Computed values

Task: estimate the HSE06 result for a nitrogen-for-oxygen substitution (site 3 of 4) in CaZrTi₂O₇ (calcium zirconium titanium oxide) in C2 (on 1 of 21 sublattice sites).
Answer: calculated largest energy gap near the Fermi level 2.462 eV, calculated highest occupied to lowest unoccupied eigenvalue gap 2.462 eV, net μ_spin per cell 1 μ_B and largest local magnetic moment (spin contribution) 0.667 μ_B

Task: estimate the r2SCAN+SOC result for the (100) intermetallic La₃Pd surface in Pnma (d_slab = 3.6 Å).
Answer: surface energy σ 1.02 J/m^2

Q: What does HSE06 give for Cd substituting for In in Pd2InGa in P63/mmc (1 in 8)?
A: The N(E) within ~0.4 eV of EF is 0.258 states/eV per atom.

Task: estimate the PBEsol result for a (100) film of Mo2CoB2 (about 11 Å thick, with Fe for the outermost Co).
Answer: magnetization M 0.13 Bohr magnetons per atom